Simulation summary

[r²SCAN] Ti2Ru4AlSi [P4/mmm], (112) surface: surface energy = 2.58 J/m2
[r²SCAN] tetragonal TlAgZn2Se4 (thallium silver zinc selenide) [I-42m, #121]: density = 6.11 g/cm³, energy above competing phases = 21 meV/atom, cohesive energy = 2.78 eV/atom
[r²SCAN+rVV10] trigonal GeTe2Zn [P3m1, #156]: density = 5.87 g/cm³, energy above competing phases = 44 meV/atom, cohesive energy = 2.95 eV/atom
[PET-MAD corrected by r²SCAN, by classical dynamics at 300 K] orthorhombic B2Cs2Ga2O7 [C2221, #20], temperature: 1200: linear thermal expansion at 300 K in dynamics under a potential corrected by DFT = 15.5 10⁻⁶/K